Computed values

Q: What does PBE+D3(BJ) give for SnZrSSe₃ (Cm)?
A: The formation energy is -0.84 eV/atom.

Task: estimate the PBE result for the (110) surface of BaPbSO6 (F-43m) (8.8 Å film) (remark: doubtful: the cell's symmetry or starting geometry may have kept it from a lower structure).
Answer: density of states within about 0.2 eV of the Fermi level 1.283 states/eV per atom